[transition-state theory on optB88-vdW//r²SCAN+rVV10] amorphous SiO2 with 4.1 OH per nm², reaction Ru(chd)(CO)3 → Ru(chd)(CO)2* + CO (Ru(chd)(CO)3 = tricarbonyl(1,3-cyclohexadiene)ruthenium) at a full inhibitor layer of trimethoxy(propyl)silane (bound by Si(nPr)(OMe)3 + H* → SiC5H13O2* + CH4O; 2.8 per nm²), 1.45 nm² cell, gas at 10 Pa (remark: not checked against measurements; from a constrained structure, not a true saddle; one patch of a glass that a learned potential made; the slab has a lower form; with estimated vibrations): log10[k(250 °C)/s⁻¹] for the adsorbed precursor state reacting = -26.4
[transition-state theory on optB88-vdW//r²SCAN+rVV10] non-crystalline Si3N4 with 4.3 surface NH2 and 4.3 surface NH per square nanometer, reaction N-H* + HfCp2Cl2 → N-Hf(C5H5)Cl2* + CpH (HfCp2Cl2 = dichlorobis(cyclopentadienyl)hafnium), 1.16 nm² periodic slab, gas held at 10 Pa (remark: r2SCAN+rVV10 missed its lab check on sticking probabilities; a higher saddle may lie on the way; its edge-sharing tetrahedra may be unusually reactive; one patch of a glass that a learned potential made; the adsorbed and transition states count from slightly different forms of the surface; the slab has a lower form; with estimated vibrations): log10[k(250 °C)/s⁻¹] for the adsorbed precursor state reacting = -3.4